Y3Bi2Sb (P-3m1)
functional: r2SCAN+rVV10
Y 4d projected DOS at the Fermi level (states/eV per Y atom): 0.14
Bi 6s projected DOS at the Fermi level (states/eV per Bi atom): 0.00
Bi 6p projected DOS at the Fermi level (states/eV per Bi atom): 0.088
Sb 5s projected DOS at the Fermi level (states/eV per Sb atom): 0.00
Sb 5p projected DOS at the Fermi level (states/eV per Sb atom): 0.070

V$_2$Ni$_{21}$B$_6$ (Fm$\bar{3}$m)
functional: r2SCAN
V 3d projected DOS at the Fermi level (states/eV per V atom): 1.52
Ni 3d projected DOS at the Fermi level (states/eV per Ni atom): 0.73
B 2p projected DOS at the Fermi level (states/eV per B atom): 0.21

TiWMn (Cmcm)
functional: r2SCAN
Ti 3d projected DOS at the Fermi level (states/eV per Ti atom): 0.34
W 5d projected DOS at the Fermi level (states/eV per W atom): 0.28
Mn 3d projected DOS at the Fermi level (states/eV per Mn atom): 0.33

Hf$_2$Al$_3$C$_4$ (P6$_3$/mmc)
functional: r2SCAN
Hf 5d projected DOS at the Fermi level (states/eV per Hf atom): 0.27
Al 3p projected DOS at the Fermi level (states/eV per Al atom): 0.009
C 2p projected DOS at the Fermi level (states/eV per C atom): 0.053

BaSn3Sb4 (Pnma)
functional: r2SCAN+rVV10
Ba 5d projected DOS at the Fermi level (states/eV per Ba atom): 0.026
Sn 5s projected DOS at the Fermi level (states/eV per Sn atom): 0.009
Sn 5p projected DOS at the Fermi level (states/eV per Sn atom): 0.015
Sb 5s projected DOS at the Fermi level (states/eV per Sb atom): 0.005
Sb 5p projected DOS at the Fermi level (states/eV per Sb atom): 0.027

BaCrTe$_3$ (Pbcm)
functional: r2SCAN+rVV10
Ba 5d projected DOS at the Fermi level (states/eV per Ba atom): 0.048
Cr 3d projected DOS at the Fermi level (states/eV per Cr atom): 0.18
Te 5s projected DOS at the Fermi level (states/eV per Te atom): 0.009
Te 5p projected DOS at the Fermi level (states/eV per Te atom): 0.22

MoMnFe4 (F-43m)
functional: r2SCAN
Mo 4d projected DOS at the Fermi level (states/eV per Mo atom): 0.93
Mn 3d projected DOS at the Fermi level (states/eV per Mn atom): 0.28
Fe 3d projected DOS at the Fermi level (states/eV per Fe atom): 0.57

MnIrGa (P$\bar{6}$2m)
functional: r2SCAN
Mn 3d projected DOS at the Fermi level (states/eV per Mn atom): 0.35
Ir 5d projected DOS at the Fermi level (states/eV per Ir atom): 0.33
Ga 4s projected DOS at the Fermi level (states/eV per Ga atom): 0.039
Ga 4p projected DOS at the Fermi level (states/eV per Ga atom): 0.29